Calculated properties

According to DFT (r2SCAN), intermetallic BaAg₃Al₅ (Cmcm, #63) has a density of states at the Fermi level of 0.32 per eV per atom.
According to r2SCAN+rVV10, Ba₄GeBi₄ (P4₂/nmc, #137) has a density of states at the Fermi level of 0.13 per eV per atom.
According to DFT (r2SCAN), the calcium silver silicide CaAg₂Si₂ (P4/nmm, #129) has a density of states at the Fermi level of 0.36 per eV per atom.
According to DFT (r2SCAN), Hf4InGe7 (I-4m2) has a density of states at the Fermi level of 0.24 per eV per atom.
At the DFT (r2SCAN) level, the magnesium palladium phosphide Mg₂Pd₃P (R3̄m, #166) shows a density of states at the Fermi level of 0.50 per eV per atom.
According to r2SCAN+rVV10, Ga₃AsTe₃ (Cm, #8) has a density of states at the Fermi level of 0.006 per eV per atom.
According to DFT (r2SCAN), the cerium nickel silicide CeNi₉Si₂ (I4₁/amd, #141) has a density of states at the Fermi level of 0.56 per eV per atom.
At the DFT (r2SCAN) level, the barium gold zinc germanide BaAuZnGe₂ (I4̄m2, #119) shows a density of states at the Fermi level of 0.29 per eV per atom.
At the DFT (r2SCAN) level, intermetallic RuZn₅ (Cmmm, #65) shows a density of states at the Fermi level of 0.34 per eV per atom.
According to r2SCAN+U, the sodium actinium cobalt oxide NaAc₄Co₃O₁₂ (Im3̄, #204) has a density of states at the Fermi level of 0.088 per eV per atom.
According to DFT (r2SCAN), the strontium gold tin germanide SrAu₂SnGe (P4/nmm, #129) has a density of states at the Fermi level of 0.34 per eV per atom.
At the DFT (r2SCAN) level, intermetallic V₆GaAl (Pm3̄, #200) shows a density of states at the Fermi level of 0.91 per eV per atom.
At the DFT (r2SCAN) level, Pd6GeAs2 (P-62m) shows a density of states at the Fermi level of 0.46 per eV per atom.
According to DFT (r2SCAN), intermetallic ScTiGa₆ (P4/mmm, #123) has a density of states at the Fermi level of 0.32 per eV per atom.
At the DFT (r2SCAN) level, La3PtSi2 (Pnma) shows a density of states at the Fermi level of 0.46 per eV per atom.
According to DFT (r2SCAN), the strontium ruthenium boride SrRu₂B₂ (I4/mmm, #139) has a density of states at the Fermi level of 0.42 per eV per atom.
At the DFT (r2SCAN) level, VNi9Ga2 (P4/mmm) shows a density of states at the Fermi level of 0.53 per eV per atom.
According to DFT (r2SCAN), intermetallic InGa₄Sn₂ (C2/c, #15) has a density of states at the Fermi level of 0.28 per eV per atom.
According to DFT (r2SCAN), the zirconium vanadium nitride Zr₃V₃N (Fd3̄m, #227) has a density of states at the Fermi level of 0.81 per eV per atom.
At the DFT (r2SCAN) level, CsCrH3 (P63/mmc) shows a density of states at the Fermi level of 0.073 per eV per atom.
According to DFT (r2SCAN), the lanthanum niobium oxide La₈Nb₇O₂₂ (Ccc2, #37) has a density of states at the Fermi level of 0.036 per eV per atom.
According to r2SCAN+rVV10, Ag₂BiSbTe₄ (P2/m, #10) has a density of states at the Fermi level of 0.13 per eV per atom.
At the DFT (r2SCAN) level, intermetallic Ta₃Cu (Cmmm, #65) shows a density of states at the Fermi level of 0.84 per eV per atom.
According to r2SCAN+rVV10, Ti3P2S8 (P-3m1) has a density of states at the Fermi level of 0.30 per eV per atom.
At the DFT (r2SCAN) level, intermetallic Zr₃Ni₄Al₂ (C2/m, #12) shows a density of states at the Fermi level of 0.72 per eV per atom.
At the DFT (r2SCAN) level, intermetallic Co₃Ni₁₂Ga (P4/mmm, #123) shows a density of states at the Fermi level of 0.88 per eV per atom.
According to DFT (r2SCAN), intermetallic HfZrCo₂ (Cmcm, #63) has a density of states at the Fermi level of 0.45 per eV per atom.
According to DFT (r2SCAN), the calcium rhodium palladium germanide Ca₂Rh₃PdGe₄ (P4̄m2, #115) has a density of states at the Fermi level of 0.62 per eV per atom.
According to DFT (r2SCAN), Y6Mg23Pt (Fm-3m) has a density of states at the Fermi level of 0.78 per eV per atom.
At the DFT (r2SCAN) level, La2Fe2Ni15 (R-3m) shows a density of states at the Fermi level of 0.88 per eV per atom.
At the DFT (r2SCAN) level, Hf₄Sn₂CN (P3̄m1, #164) shows a density of states at the Fermi level of 0.32 per eV per atom.
At the DFT (r2SCAN) level, intermetallic TiVRu₂ (P4/mmm, #123) shows a density of states at the Fermi level of 0.79 per eV per atom.